First-principles data

[rev-vdW-DF2] adsorbed SiH2OC(CH3)(CHC(CH3)(O)) on Ni(111) (remark: some starts fell apart, so it may be short-lived): shortest adsorbate-to-substrate C–Ni bond distance = 2.01 Å, shortest adsorbate-to-substrate O–Ni bond distance = 1.97 Å, shortest adsorbate-to-substrate Si–Ni bond distance = 2.20 Å, shortest adsorbate-to-substrate H–Ni bond distance = 1.54 Å, d_max(C-C) within the adsorbate = 1.51 Å, longest C-O bond length in the adsorbate = 1.40 Å